Calculated properties

## amorphous InGaZnO$_4$ (a-InGaZnO$_4$), O atom (neighbours Ga at 1.81 Å (which has 4 O), Zn at 1.96 Å (4 O), In at 2.00 Å (4 O); 2.56 Å from the defect) at an O vacancy (charge +2; the missing O was bonded to 2 In and 1 Zn; nearest metals In at 2.0 Å, In at 2.1 Å, Zn at 2.8 Å, Zn at 3.5 Å and Ga at 3.6 Å)
r2SCAN results
remark: not checked against measurements; a learned potential made the glass; includes a lasting rearrangement of the glass; without the cell's charged background, about 0.2 eV higher per unit of positive charge; with the core hole its sign may differ
initial-state O 1s binding-energy shift (relative to its element's mean in the defect-free film): 0.13 eV
initial-state O 1s binding-energy shift (relative to the same atom without the defect): 0.65 eV

## gas-phase dissociative ionization e⁻ + CoCl2(PMe3) → CoCl(PMe3) + Cl⁺ + 2 e⁻
PBE0-D3(BJ)//ωB97X-D3(BJ) results
remark: not checked against measurements
thermochemical threshold energy at 0 K: 16.62 eV

## CF⁺ formation from an isolated C$_2$F$_2$ molecule (e⁻ + C$_2$F$_2$ → CF + CF⁺ + 2e⁻), parent molecule: difluoroacetylene
r²SCAN-D4//ωB97X-D3(BJ) results
thermochemical threshold energy at 0 K: 14.34 eV

## Zn/Zr co-substituted wurtzite AlN with cation-site fractions of 16.7% Zn and 16.7% Zr, (0001) film, equibiaxial strain +1%, one SQS realization, cell contents Al$_{32}$Zn$_8$Zr$_8$N$_{48}$
r²SCAN+rVV10 results
remark: not checked against measurements
static permittivity perpendicular to c (at fixed strain): 10.22
static permittivity along c (at fixed strain): 14.36